| Compound | Space group | Case | Method | net spin moment [μB/atom] |
|---|---|---|---|---|
| La2Mn2O7 | Fd-3m | with the lattice vectors of Y2Mn2O7 | r2SCAN+rVV10 | 0.5 |